Calculated properties

[PBEsol] WSiC2 [R3m, No. 160]: V/N = 11.5 A^3/atom
[r2SCAN] magnesium manganese germanide (MgMn6Ge6) [P6/mmm, No. 191]: V/N = 14.3 A^3/atom
[PET-MAD-S 1.6 (machine-learned potential)] Cu2HgAgLa4Sb8 [I-42m, No. 121]: V/N = 26.1 A^3/atom
[PBE] ordered InAl0.5Ga0.5S3 [R3, No. 146]: V/N = 20.3 A^3/atom